Relaxed structures from a DFT study of a Si vacancy near the interface of SiO2 on relaxed Si0.75Ge0.25(001)

They can include metastable forms and reference structures, such as a clean host or a free molecule. Learned potentials proposed many of the starting structures, and made any amorphous part.

A periodic cell (Ge24H4O72Si111, charge -4), relaxed in r2SCAN:
211
Lattice="10.9898 0 0 0 10.9898 0 0.0872 0.6446 30.3031" pbc="T T T"
H 2.72 8.337 0.009
O 10.651 5.204 0.087
O 10.927 0.368 0.306
O 5.303 9.123 0.416
O 3.51 10.958 0.374
Ge 6.607 1.217 0.579
Ge 1.742 7.324 0.602
Si 4.712 4.733 0.736
Si 0.968 1.533 0.842
Si 6.572 6.283 0.761
Si 9.512 4.366 0.9
Si 9.876 10.209 0.853
Si 5.78 8.257 1.75
Si 2.76 0.413 1.818
Si 2.924 5.709 1.925
Si 5.599 2.947 1.954
Si 0.117 8.529 1.966
Si 8.224 0.231 2.089
Si 10.845 2.983 2.195
Si 8.239 5.684 2.267
Si 4.168 1.637 3.282
Si 1.47 4.36 3.286
Si 4.238 7.141 3.266
Si 6.956 9.688 3.299
Si 1.56 9.859 3.269
Si 9.706 7.172 3.354
Si 9.554 1.58 3.519
Si 6.949 4.189 3.486
Ge 5.519 0.14 4.622
Ge 0.086 0.174 4.7
Si 2.832 3.009 4.67
Ge 0.078 5.723 4.694
Ge 5.538 5.683 4.701
Si 2.888 8.506 4.67
Si 8.362 8.48 4.745
Si 8.313 2.953 4.907
Ge 1.474 1.629 6.101
Si 4.16 4.334 6.119
Ge 1.495 7.13 6.092
Ge 6.981 7.078 6.125
Si 4.18 9.831 6.124
Si 9.703 9.811 6.143
Ge 6.897 1.524 6.152
Si 9.72 4.351 6.168
Si 2.856 0.243 7.502
Si 8.342 0.184 7.503
Si 0.1 2.997 7.515
Si 5.533 2.967 7.49
Si 2.832 5.709 7.491
Si 8.371 5.703 7.531
Si 0.085 8.47 7.502
Si 5.551 8.469 7.465
Si 9.7 1.605 8.831
Si 6.971 4.303 8.83
Si 4.189 7.099 8.838
Si 1.49 9.831 8.838
Si 6.943 9.81 8.821
Si 4.171 1.666 8.899
Si 1.489 4.341 8.883
Si 9.73 7.089 8.883
Ge 0.09 0.222 10.225
Si 8.364 2.965 10.21
Ge 5.542 5.658 10.207
Si 2.824 8.458 10.218
Si 8.302 8.459 10.177
Ge 5.557 11.197 10.215
Si 2.898 3.098 10.321
Ge 0.138 5.722 10.299
Si 9.632 9.817 11.542
Ge 6.982 1.607 11.625
Ge 1.506 1.66 11.647
Si 9.711 4.3 11.629
Ge 6.914 7.111 11.595
Si 4.219 9.768 11.598
Si 4.157 4.527 11.817
Ge 1.644 7.035 11.788
Si 10.971 8.403 12.825
Si 5.556 3.017 12.938
Si 8.275 5.65 12.925
Si 2.866 11.154 12.949
Si 5.329 8.231 13.021
Si 8.33 11.145 12.977
Si 0.161 3.066 13.066
Si 3.386 6.283 13.672
Si 1.354 9.744 14.125
Si 9.668 6.982 14.244
Si 6.9 9.647 14.171
Si 4.266 1.585 14.287
Si 9.71 1.613 14.286
Si 1.647 4.427 14.423
Si 6.863 4.39 14.354
Si 2.588 8.146 15.34
Ge 5.232 5.791 15.541
Si 8.272 2.966 15.576
Si 8.283 8.338 15.581
Ge 0.05 11.11 15.616
Ge 5.651 11.067 15.601
Si 2.816 2.778 15.75
Ge 0.069 5.696 15.779
Ge 3.686 9.921 16.529
Si 2.027 0.702 16.783
Si 10.059 9.302 16.8
Si 7.084 1.51 16.934
Si 0.842 7.698 16.9
Si 4.225 4.193 17.035
Si 6.766 7.164 16.986
Ge 9.707 4.106 17.102
H 10.697 3.068 17.65
O 8.297 0.943 17.944
O 7.427 6.077 18.032
H 3.875 9.521 17.992
O 6.253 8.328 18.094
Si 5.465 2.583 18.204
O 3.292 5.003 18.209
O 9.695 9.728 18.383
O 1.89 0.558 18.479
O 1.076 7.565 18.584
O 4.367 1.436 18.669
Si 8.658 5.385 18.813
Si 8.784 10.876 19.043
O 0.837 5.053 19.283
Si 2.915 1.44 19.355
O 2.204 2.878 19.379
Si 2.328 4.459 19.375
O 9.698 6.536 19.362
Si 0.31 6.556 19.575
Si 6.403 8.977 19.55
O 6.083 3.061 19.653
O 7.437 10.211 19.668
O 4.957 9.511 20.116
O 9.649 0.629 20.234
O 8.019 4.748 20.194
Si 6.592 4.173 20.671
O 6.914 7.888 20.674
O 5.471 5.336 20.809
O 3.166 1.022 20.905
O 2.89 4.847 20.852
O 3.713 7.319 20.858
O 0.655 6.861 21.141
Si 4.149 8.801 21.325
Si 4.045 5.821 21.363
Si 10.267 11.28 21.684
O 2.85 9.617 21.825
O 0.866 0.494 21.915
O 10.017 9.71 21.943
O 6.773 3.446 22.11
Si 2.448 11.177 22.064
Si 6.697 7.962 22.272
O 5.229 8.614 22.552
Si 0.383 6.59 22.694
O 9.492 1.137 22.829
O 6.846 6.487 22.901
O 4.018 5.8 22.984
O 7.795 8.877 23.011
O 10.869 5.104 23.119
O 10.093 7.453 23.15
Si 9.395 8.883 23.163
O 2.985 0.574 23.549
Si 6.346 3.074 23.608
O 1.713 6.924 23.574
O 5.004 2.192 23.692
Si 9.065 1.821 24.226
O 7.499 2.154 24.244
Si 3.069 6.288 24.198
O 9.909 3.159 24.446
Si 7.001 5.843 24.373
O 6.166 4.454 24.45
Si 10.009 4.756 24.453
Si 3.942 1.369 24.587
O 8.553 5.455 24.553
O 9.7 9.474 24.606
O 2.77 5.011 25.128
O 3.843 7.388 25.102
O 3.044 2.435 25.396
O 6.437 6.929 25.448
O 9.323 0.878 25.504
O 4.669 11.418 25.702
O 10.806 5.217 25.773
Si 9.981 10.44 25.828
O 0.596 10.585 25.977
Si 3.157 3.846 26.166
Si 5.073 7.503 26.16
O 5.168 9.045 26.647
O 4.597 4.046 26.865
Si 4.469 10.469 27.025
O 9.354 9.817 27.179
O 2.871 10.297 27.223
O 2.137 3.857 27.387
Si 10.562 5.173 27.37
Si 1.378 10.853 27.374
O 4.815 6.585 27.46
O 1.253 1.43 27.681
O 9.066 5.692 27.709
O 10.693 3.644 27.941
Si 5.126 5.079 28.004
O 0.675 6.18 28.011
O 6.706 4.755 28.09
Si 1.139 2.934 28.237
O 5.036 11.07 28.425
O 0.611 10.015 28.517
Si 10.045 9.527 28.621
Si 7.939 5.469 28.855
O 10.103 7.976 29
O 4.434 4.931 29.449
Si 0.348 6.976 29.409
O 7.365 6.845 29.518
H 7.402 2.376 29.633
O 1.549 2.968 29.781
O 9.243 10.328 29.754
O 8.557 4.502 30.009
Si 5.076 11.229 30.09

A periodic cell (Ge24H4O72Si111, charge -4), relaxed in r2SCAN:
211
Lattice="10.9898 0 0 0 10.9898 0 0.0872 0.6446 30.3031" pbc="T T T"
O 10.666 5.203 0.091
O 10.938 0.385 0.291
O 5.309 9.13 0.397
O 3.517 10.968 0.353
Ge 6.614 1.231 0.566
Ge 1.76 7.337 0.583
Si 4.715 4.734 0.734
Si 0.979 1.542 0.848
Si 6.576 6.287 0.751
Si 9.886 10.222 0.827
Si 9.522 4.37 0.901
Si 5.777 8.265 1.734
Si 2.771 0.412 1.805
Si 5.604 2.951 1.948
Si 2.926 5.719 1.907
Si 0.127 8.542 1.939
Si 8.229 0.239 2.063
Si 10.844 2.985 2.196
Si 8.242 5.691 2.257
Si 1.57 9.865 3.245
Si 4.164 1.647 3.265
Si 1.468 4.374 3.258
Si 4.232 7.154 3.251
Si 9.709 7.191 3.326
Si 6.961 9.694 3.268
Si 9.541 1.586 3.506
Si 6.952 4.194 3.475
Ge 5.518 0.143 4.577
Si 2.821 3.024 4.63
Si 2.886 8.519 4.636
Ge 0.071 0.168 4.659
Ge 0.075 5.732 4.651
Ge 5.529 5.685 4.671
Si 8.361 8.489 4.705
Si 8.302 2.952 4.883
Ge 1.452 1.647 6.045
Ge 6.883 1.521 6.12
Si 4.141 4.339 6.082
Si 9.718 4.358 6.115
Ge 1.485 7.143 6.052
Ge 6.981 7.088 6.083
Si 9.681 9.82 6.109
Si 4.173 9.853 6.077
Si 2.837 0.267 7.427
Si 5.5 2.962 7.434
Si 2.815 5.715 7.444
Si 0.057 8.475 7.449
Si 5.551 8.494 7.411
Si 8.335 0.194 7.472
Si 0.069 2.997 7.468
Si 8.37 5.703 7.468
Si 6.98 4.273 8.729
Si 1.429 9.894 8.741
Si 9.674 1.619 8.811
Si 1.46 4.343 8.824
Si 4.179 7.126 8.761
Si 9.713 7.09 8.839
Si 6.934 9.827 8.79
Si 4.138 1.662 8.854
Ge 5.59 5.665 10.054
Si 2.801 8.55 10.059
Si 8.317 8.484 10.126
Ge 5.541 0.23 10.177
Ge 0.083 0.261 10.202
Si 8.329 2.98 10.175
Si 2.81 3.055 10.256
Ge 0.064 5.659 10.251
Ge 6.956 7.074 11.493
Ge 1.536 7.166 11.534
Si 4.126 9.828 11.52
Si 9.63 9.838 11.512
Ge 6.952 1.625 11.614
Si 4.222 4.45 11.593
Ge 1.416 1.711 11.702
Si 9.677 4.232 11.653
Si 3.449 6.367 12.799
Si 5.269 8.186 12.771
Si 10.975 8.451 12.829
Si 8.285 5.667 12.915
Si 5.524 3.036 12.954
Si 8.247 11.09 12.958
Si 2.847 11.213 12.957
Si 0.111 3.121 13.186
Si 1.342 9.797 14.147
Si 9.622 1.616 14.232
Si 9.707 7.006 14.232
Si 6.799 9.562 14.162
Si 4.226 1.638 14.342
Si 6.814 4.458 14.342
Si 2.882 6.102 15.032
Si 8.259 3.036 15.567
Si 8.263 8.334 15.57
Si 2.489 8.359 15.627
Ge 5.677 11.105 15.574
Ge 11.009 11.185 15.618
Si 2.765 2.873 15.736
Ge 0.306 5.855 15.712
Ge 5.25 5.722 15.828
Ge 3.747 10.069 16.643
Si 2.037 0.808 16.785
Si 9.967 9.412 16.819
Si 7.08 1.573 16.963
Ge 9.847 4.193 16.983
Si 0.698 7.847 17.045
Si 6.796 7.214 17.082
Si 4.231 4.056 17.162
H 10.759 3.092 17.549
O 8.304 1.048 17.985
O 7.496 6.104 18.057
H 3.946 9.681 18.102
O 6.316 8.377 18.19
Si 5.445 2.498 18.339
O 3.308 4.96 18.272
O 9.572 9.783 18.403
O 1.819 0.605 18.474
O 0.983 7.67 18.705
O 4.338 1.354 18.782
Si 8.72 5.354 18.796
Si 8.742 10.969 19.093
O 0.869 5.096 19.323
Si 2.857 1.415 19.403
Si 2.335 4.452 19.442
O 2.189 2.874 19.466
O 9.693 6.492 19.475
Si 6.423 9.048 19.644
Si 0.303 6.574 19.66
O 7.386 10.339 19.738
O 6.098 2.879 19.809
O 8.037 4.62 20.11
O 4.957 9.523 20.2
O 9.659 0.677 20.271
Si 6.637 4.084 20.702
O 5.51 5.253 20.823
O 6.973 7.975 20.765
O 3.053 0.954 20.944
O 2.907 4.84 20.914
O 3.796 7.287 20.883
O 0.685 6.878 21.211
Si 4.102 5.783 21.395
Si 4.16 8.775 21.391
Si 10.214 11.244 21.726
O 2.836 9.549 21.893
O 9.872 9.675 21.893
O 0.809 11.361 22.04
Si 2.403 11.103 22.13
O 6.875 3.456 22.183
Si 6.706 7.968 22.359
O 5.232 8.609 22.628
Si 0.409 6.593 22.756
O 9.437 1.095 22.872
O 6.837 6.463 22.917
O 4.066 5.791 23.016
O 10.883 5.104 23.143
O 10.127 7.464 23.215
O 7.788 8.828 23.186
Si 9.394 8.878 23.198
O 2.991 0.542 23.583
O 1.745 6.912 23.623
O 5.006 2.192 23.688
Si 6.363 3.06 23.652
Si 3.107 6.273 24.226
Si 9.048 1.805 24.267
O 7.478 2.121 24.328
O 9.892 3.151 24.426
Si 7.009 5.829 24.395
O 6.176 4.44 24.494
Si 10.012 4.744 24.464
Si 3.958 1.353 24.595
O 8.564 5.455 24.568
O 9.815 9.56 24.564
O 2.802 4.99 25.14
O 3.868 7.378 25.131
O 3.062 2.412 25.418
O 6.459 6.919 25.472
O 9.354 0.9 25.562
O 4.703 11.405 25.701
O 10.818 5.183 25.785
Si 10.041 10.468 25.838
O 0.651 10.629 26.002
Si 3.177 3.826 26.181
Si 5.099 7.496 26.186
O 5.201 9.038 26.67
O 4.616 4.023 26.882
Si 4.506 10.467 27.031
O 9.406 9.784 27.155
O 2.912 10.294 27.25
O 2.152 3.858 27.396
Si 10.576 5.157 27.381
Si 1.423 10.859 27.408
O 4.833 6.572 27.48
O 1.306 1.429 27.743
O 9.081 5.681 27.713
O 10.712 3.632 27.962
Si 5.142 5.063 28.014
O 0.687 6.173 28.013
O 6.722 4.742 28.095
Si 1.165 2.941 28.265
O 5.078 11.09 28.42
O 0.642 10 28.526
Si 10.073 9.517 28.612
Si 7.951 5.465 28.856
O 10.114 7.97 29.006
Si 0.363 6.972 29.41
O 4.445 4.913 29.454
O 7.371 6.843 29.51
H 7.398 2.389 29.614
O 9.261 10.339 29.724
O 1.572 3.004 29.808
O 8.567 4.502 30.013
Si 5.09 11.241 30.083
H 2.827 8.98 30.275

A periodic cell (Ge24H4O72Si111, charge -3, net moment 1 μB), relaxed in r2SCAN:
211
Lattice="10.9898 0 0 0 10.9898 0 0.0872 0.6446 30.3031" pbc="T T T"
H 2.728 8.352 0.018
O 10.666 5.213 0.099
O 10.928 0.373 0.314
O 5.308 9.137 0.425
O 3.52 10.971 0.376
Ge 6.618 1.223 0.566
Ge 1.745 7.334 0.589
Si 4.714 4.74 0.736
Si 0.971 1.541 0.835
Si 6.579 6.296 0.757
Si 9.878 10.212 0.847
Si 9.517 4.378 0.898
Si 2.764 0.426 1.813
Si 5.785 8.268 1.752
Si 2.919 5.727 1.929
Si 5.612 2.945 1.954
Si 0.129 8.531 1.966
Si 8.225 0.24 2.09
Si 10.85 2.99 2.193
Si 8.243 5.695 2.266
Si 4.172 1.642 3.283
Si 1.471 4.366 3.287
Si 4.243 7.152 3.273
Si 6.96 9.697 3.304
Si 1.569 9.866 3.266
Si 9.713 7.178 3.355
Si 9.559 1.588 3.517
Si 6.96 4.194 3.486
Ge 5.525 0.151 4.629
Ge 0.097 0.181 4.701
Si 2.836 3.012 4.675
Ge 0.085 5.73 4.699
Ge 5.547 5.689 4.707
Si 2.893 8.516 4.678
Si 8.367 8.487 4.749
Si 8.317 2.958 4.912
Ge 1.48 1.635 6.105
Si 4.166 4.34 6.122
Ge 1.501 7.136 6.094
Ge 6.992 7.082 6.128
Si 4.186 9.846 6.13
Si 9.712 9.819 6.143
Ge 6.902 1.532 6.157
Si 9.726 4.358 6.17
Si 8.348 0.191 7.504
Si 2.86 0.257 7.515
Si 0.107 3.002 7.519
Si 5.54 2.976 7.497
Si 2.837 5.716 7.494
Si 8.38 5.712 7.54
Si 0.095 8.478 7.505
Si 5.559 8.473 7.468
Si 9.707 1.608 8.834
Si 6.979 4.309 8.838
Si 4.195 7.103 8.84
Si 1.496 9.838 8.844
Si 6.952 9.815 8.82
Si 4.18 1.681 8.913
Si 1.495 4.35 8.887
Si 9.745 7.1 8.891
Ge 0.098 0.228 10.228
Si 8.373 2.968 10.213
Ge 5.556 5.673 10.21
Si 2.835 8.465 10.22
Si 8.313 8.468 10.175
Ge 5.566 11.201 10.211
Si 2.898 3.117 10.336
Ge 0.152 5.725 10.31
Si 9.641 9.82 11.54
Ge 6.991 1.607 11.619
Ge 1.513 1.663 11.649
Si 9.718 4.303 11.633
Ge 6.931 7.121 11.592
Si 4.229 9.777 11.593
Si 4.185 4.54 11.831
Ge 1.655 7.05 11.797
Si 10.968 8.402 12.83
Si 5.567 3.007 12.945
Si 8.278 5.65 12.924
Si 2.872 11.154 12.947
Si 5.346 8.245 13.008
Si 8.338 11.147 12.975
Si 0.165 3.063 13.066
Si 3.355 6.239 13.695
Si 1.352 9.748 14.117
Si 9.669 6.977 14.248
Si 6.904 9.655 14.174
Si 4.27 1.577 14.289
Si 9.716 1.611 14.296
Si 6.872 4.382 14.35
Si 1.635 4.41 14.457
Si 2.567 8.13 15.321
Ge 5.218 5.755 15.531
Si 8.271 2.959 15.582
Si 8.28 8.336 15.577
Ge 0.049 11.098 15.621
Ge 5.652 11.063 15.607
Si 2.82 2.754 15.759
Ge 0.052 5.682 15.791
Ge 3.696 9.889 16.517
Si 2.031 0.673 16.787
Si 10.056 9.29 16.804
Si 7.086 1.502 16.942
Si 0.834 7.681 16.902
Si 4.219 4.173 17.046
Si 6.755 7.166 16.973
Ge 9.702 4.088 17.114
H 10.696 3.052 17.653
O 8.307 0.928 17.932
O 7.418 6.056 17.989
H 3.875 9.472 17.975
O 6.247 8.315 18.089
Si 5.466 2.569 18.218
O 3.279 4.994 18.199
O 9.695 9.716 18.382
O 1.9 0.536 18.476
O 1.073 7.551 18.578
O 4.366 1.42 18.663
Si 8.643 5.382 18.802
Si 8.783 10.866 19.044
O 0.825 5.04 19.271
O 9.688 6.534 19.336
Si 2.915 1.429 19.356
O 2.201 2.866 19.358
Si 2.316 4.449 19.37
Si 6.396 8.968 19.548
Si 0.299 6.544 19.57
O 6.081 3.047 19.663
O 7.429 10.203 19.651
O 4.948 9.499 20.105
O 9.644 0.621 20.232
O 8.001 4.755 20.18
Si 6.582 4.172 20.674
O 6.912 7.882 20.669
O 2.878 4.839 20.843
O 5.455 5.331 20.796
O 3.163 1.022 20.905
O 3.699 7.314 20.853
O 0.639 6.846 21.134
Si 4.14 8.795 21.32
Si 4.032 5.816 21.358
Si 10.262 11.278 21.686
O 2.845 9.617 21.819
O 0.863 0.49 21.909
O 10.008 9.709 21.944
O 6.77 3.456 22.114
Si 2.444 11.175 22.066
Si 6.692 7.956 22.269
O 5.223 8.608 22.543
Si 0.374 6.581 22.691
O 9.491 1.143 22.827
O 6.836 6.48 22.896
O 4.01 5.793 22.978
O 7.789 8.869 23.01
O 10.861 5.095 23.118
O 10.086 7.446 23.142
Si 9.389 8.877 23.162
O 2.981 0.573 23.55
Si 6.341 3.075 23.611
O 1.707 6.917 23.566
O 4.998 2.194 23.69
Si 9.059 1.819 24.226
O 7.493 2.151 24.241
Si 3.064 6.286 24.193
Si 6.995 5.842 24.372
O 9.901 3.157 24.459
O 6.161 4.453 24.457
Si 10.001 4.754 24.453
Si 3.938 1.369 24.585
O 8.548 5.456 24.554
O 9.699 9.462 24.606
O 2.772 5.012 25.129
O 3.837 7.389 25.094
O 3.041 2.434 25.4
O 6.432 6.931 25.446
O 9.316 0.869 25.5
O 4.667 11.419 25.701
O 10.803 5.221 25.77
Si 9.976 10.434 25.824
O 0.592 10.581 25.98
Si 3.154 3.846 26.165
Si 5.066 7.505 26.154
O 5.158 9.045 26.649
O 4.59 4.042 26.878
Si 4.466 10.472 27.022
O 9.35 9.812 27.178
O 2.869 10.311 27.236
O 2.128 3.862 27.383
Si 10.559 5.18 27.365
Si 1.372 10.857 27.375
O 4.808 6.587 27.457
O 1.234 1.433 27.685
O 9.066 5.705 27.71
O 10.686 3.656 27.948
Si 5.123 5.085 28.002
O 0.671 6.19 28.01
O 6.703 4.762 28.098
Si 1.131 2.94 28.232
O 5.043 11.072 28.425
O 0.608 10.016 28.521
Si 10.041 9.53 28.617
Si 7.939 5.479 28.851
O 10.097 7.983 29.019
Si 0.345 6.982 29.406
O 4.439 4.947 29.456
O 7.363 6.856 29.518
H 7.422 2.39 29.63
O 1.548 2.975 29.778
O 9.241 10.334 29.754
O 8.558 4.519 30.012
Si 5.081 11.235 30.083

A periodic cell (Ge24H4O72Si111, charge -3, net moment 1 μB), relaxed in r2SCAN:
211
Lattice="10.9898 0 0 0 10.9898 0 0.0872 0.6446 30.3031" pbc="T T T"
O 10.672 5.212 0.1
O 10.935 0.388 0.29
O 5.305 9.137 0.404
O 3.521 10.975 0.354
Ge 6.619 1.232 0.55
Ge 1.755 7.341 0.564
Si 4.714 4.734 0.726
Si 6.579 6.292 0.738
Si 0.975 1.548 0.837
Si 9.885 10.221 0.813
Si 9.522 4.375 0.894
Si 5.78 8.265 1.728
Si 2.767 0.421 1.795
Si 5.612 2.945 1.941
Si 2.916 5.729 1.899
Si 0.132 8.537 1.931
Si 8.227 0.241 2.055
Si 10.842 2.986 2.189
Si 8.239 5.696 2.25
Si 1.466 4.375 3.25
Si 4.234 7.153 3.246
Si 1.569 9.865 3.238
Si 4.165 1.646 3.259
Si 9.711 7.189 3.319
Si 6.958 9.697 3.264
Si 9.542 1.586 3.498
Si 6.954 4.195 3.469
Ge 5.521 0.148 4.58
Si 2.819 3.023 4.628
Si 2.886 8.517 4.638
Ge 0.078 0.172 4.66
Ge 0.08 5.734 4.65
Ge 5.531 5.686 4.672
Si 8.359 8.491 4.703
Si 8.301 2.953 4.883
Ge 1.454 1.65 6.045
Ge 1.486 7.142 6.05
Ge 6.883 1.523 6.119
Si 4.14 4.34 6.079
Si 9.721 4.36 6.112
Ge 6.983 7.086 6.077
Si 9.685 9.822 6.104
Si 4.176 9.855 6.077
Si 2.836 0.271 7.431
Si 5.503 2.963 7.437
Si 2.814 5.715 7.446
Si 0.063 8.476 7.448
Si 5.559 8.492 7.411
Si 8.336 0.197 7.472
Si 0.073 2.997 7.469
Si 8.372 5.707 7.468
Si 6.984 4.274 8.731
Si 1.431 9.895 8.74
Si 9.679 1.617 8.812
Si 1.459 4.345 8.827
Si 4.188 7.122 8.758
Si 9.718 7.092 8.839
Si 6.939 9.827 8.79
Si 4.142 1.663 8.858
Ge 5.602 5.671 10.059
Si 2.807 8.549 10.054
Si 8.325 8.489 10.128
Ge 5.546 0.23 10.177
Ge 0.091 0.264 10.207
Si 8.333 2.979 10.178
Si 2.812 3.059 10.263
Ge 0.067 5.661 10.258
Ge 6.968 7.078 11.494
Ge 1.544 7.166 11.533
Si 4.13 9.83 11.516
Si 9.638 9.841 11.516
Ge 6.952 1.624 11.614
Si 4.23 4.458 11.593
Ge 1.421 1.711 11.71
Si 9.68 4.23 11.659
Si 3.449 6.369 12.811
Si 5.283 8.196 12.767
Si 10.987 8.453 12.833
Si 8.288 5.665 12.925
Si 5.524 3.034 12.96
Si 8.249 11.09 12.962
Si 2.852 11.21 12.963
Si 0.118 3.122 13.194
Si 9.622 1.619 14.239
Si 9.727 6.998 14.234
Si 6.807 9.559 14.172
Si 1.345 9.799 14.154
Si 4.231 1.632 14.348
Si 6.806 4.461 14.348
Si 2.877 6.11 15.037
Si 8.258 3.043 15.575
Si 8.273 8.32 15.573
Si 2.497 8.366 15.637
Ge 5.686 11.105 15.582
Ge 11.009 11.183 15.626
Si 2.758 2.86 15.732
Ge 0.32 5.861 15.737
Ge 5.234 5.708 15.848
Ge 3.759 10.071 16.653
Si 2.039 0.801 16.793
Si 9.966 9.411 16.826
Si 7.084 1.575 16.972
Ge 9.853 4.188 16.994
Si 6.793 7.212 17.088
Si 0.71 7.86 17.06
Si 4.216 4.038 17.171
H 10.764 3.081 17.549
O 8.312 1.046 17.98
O 7.492 6.086 18.042
H 3.958 9.678 18.109
O 6.322 8.373 18.191
O 3.291 4.953 18.264
Si 5.442 2.49 18.351
O 9.568 9.781 18.404
O 1.819 0.599 18.475
O 0.987 7.672 18.712
O 4.334 1.348 18.787
Si 8.718 5.356 18.801
Si 8.741 10.97 19.097
O 0.86 5.098 19.321
Si 2.852 1.412 19.411
Si 2.325 4.45 19.444
O 2.182 2.87 19.459
O 9.69 6.502 19.462
Si 6.422 9.048 19.649
Si 0.3 6.576 19.666
O 7.379 10.345 19.73
O 6.102 2.88 19.809
O 8.035 4.622 20.111
O 4.953 9.519 20.196
O 9.659 0.678 20.27
Si 6.636 4.085 20.707
O 5.506 5.252 20.816
O 6.975 7.979 20.767
O 3.047 0.955 20.95
O 2.906 4.838 20.91
O 3.792 7.285 20.878
O 0.681 6.878 21.212
Si 4.099 5.782 21.393
Si 4.155 8.772 21.39
Si 10.209 11.242 21.728
O 2.832 9.547 21.889
O 9.862 9.673 21.886
O 0.803 11.357 22.041
Si 2.397 11.099 22.134
O 6.871 3.457 22.186
Si 6.703 7.968 22.362
O 5.228 8.607 22.625
Si 0.406 6.593 22.759
O 9.429 1.093 22.871
O 6.832 6.461 22.916
O 4.064 5.79 23.013
O 10.881 5.103 23.139
O 10.123 7.464 23.214
O 7.784 8.826 23.191
Si 9.39 8.877 23.195
O 2.987 0.536 23.586
O 1.744 6.911 23.623
O 5 2.193 23.689
Si 6.359 3.059 23.655
Si 3.106 6.273 24.224
Si 9.043 1.804 24.265
O 7.473 2.118 24.329
O 9.887 3.15 24.421
Si 7.006 5.827 24.394
O 6.174 4.439 24.498
Si 10.008 4.742 24.458
Si 3.954 1.351 24.594
O 8.563 5.457 24.567
O 9.822 9.565 24.555
O 2.805 4.987 25.138
O 3.866 7.377 25.131
O 3.057 2.406 25.421
O 6.458 6.918 25.474
O 9.355 0.902 25.562
O 4.699 11.403 25.701
O 10.818 5.18 25.779
Si 10.043 10.469 25.831
O 0.652 10.627 26.005
Si 3.174 3.823 26.177
Si 5.098 7.495 26.183
O 5.198 9.035 26.675
O 4.611 4.016 26.887
Si 4.504 10.466 27.029
O 9.403 9.781 27.146
O 2.911 10.294 27.264
O 2.146 3.86 27.392
Si 10.574 5.155 27.371
Si 1.421 10.857 27.41
O 4.832 6.57 27.48
O 9.08 5.683 27.708
O 1.3 1.426 27.752
O 10.706 3.634 27.963
Si 5.139 5.061 28.007
O 0.681 6.173 28.009
O 6.718 4.737 28.101
Si 1.161 2.942 28.258
O 5.081 11.09 28.419
O 0.637 9.997 28.528
Si 10.067 9.517 28.601
Si 7.95 5.465 28.847
O 10.105 7.972 29.011
Si 0.354 6.973 29.399
O 4.446 4.917 29.454
O 7.371 6.845 29.503
H 7.409 2.397 29.606
O 9.256 10.339 29.717
O 1.569 3.012 29.804
O 8.567 4.508 30.011
Si 5.089 11.243 30.075
H 2.826 8.994 30.284
